First-principles data

aluminum vacancy (V_Al) in the vicinity of the Al2O3/Al0.25Ga0.75N(0001) interface, 4.1 Å deep in Al0.25Ga0.75N from interface 2, the N-polar (000-1) face of Al0.25Ga0.75N in contact with Al2O3, 4-fold N coordinated
functional: r2SCAN
remark: one site in one model; a metastable level in HSE06; the defect moves or rebonds away from this site; a broken-symmetry spin state; the same calculation in HSE06 missed its lab check
E_t − E_v (+2/+1), Al0.25Ga0.75N: 0.06 eV